Br-covered CoSi<sub>2</sub>(111), Si-Co-Si trilayer terminated (12.8 Br per nm², starting from the bare surface), 1.10 nm² surface cell
functional: r2SCAN+rVV10
remark: a rebuilt layer, which a real surface needn't reach
mean Bader charge (added Br bonded to 1 Si): -0.66 e
mean Br-Si bond length (added Br bonded to 1 Si): 2.226 Å

hexagonal 4H-SiC(11-20), initially bare, with S adsorbed at 7.5 per nm², 1.07 nm² surface cell
functional: r2SCAN+rVV10
mean Bader charge (added S bonded to 1 C and 1 Si): -0.56 e
mean S-Si bond length (added S bonded to 1 C and 1 Si): 2.344 Å
mean S-C bond length (added S bonded to 1 C and 1 Si): 1.863 Å

Ge(111), with one H on each top Ge atom, after adsorbing 3.2 HCl per nm², 1.25 nm² cell
functional: r2SCAN+rVV10
remark: a rebuilt layer, which a real surface needn't reach
mean Bader charge (added H bonded to 1 Ge): -0.29 e
mean H-Ge bond length (added H bonded to 1 Ge): 1.529 Å

initially bare (110)-oriented rutile SnO<sub>2</sub> after a surface uptake of 0.8 × 10¹⁴ HF/cm², 1.29 nm² surface cell
functional: r2SCAN+rVV10
remark: sensitive to the slab's thickness
mean Bader charge (added H bonded to 1 O): 0.64 e
mean H-O bond length (added H bonded to 1 O): 0.979 Å

m-WO<sub>3</sub>(001), initially bare, θ(HCl) = 0.9 nm⁻², 1.08 nm² surface cell
functional: r2SCAN+rVV10
mean Bader charge (added H bonded to 1 O): 0.63 e
mean H-O bond length (added H bonded to 1 O): 1.022 Å